Simulation summary

According to DFT-r2SCAN, Ce2AlSi3 (space group Imm2, No. 44) has a maximum on-site magnetic moment of 0.94 μ_B, a spontaneous magnetization of 0.00 T, a magnitude of the spin polarisation of the Fermi-level density of states of 0.0 % and an energy by which FM order is favored over the best competing order of -10 meV per magnetic atom. According to DFT-r2SCAN, orthorhombic YPdAl has a volumetric mass density of 6.21 g/cm³, an E_compound − E_competing phases of -51 meV/atom, a cohesive energy Ec of 4.85 eV atom⁻¹ and a density of states at the Fermi level of 0.44 per eV per atom.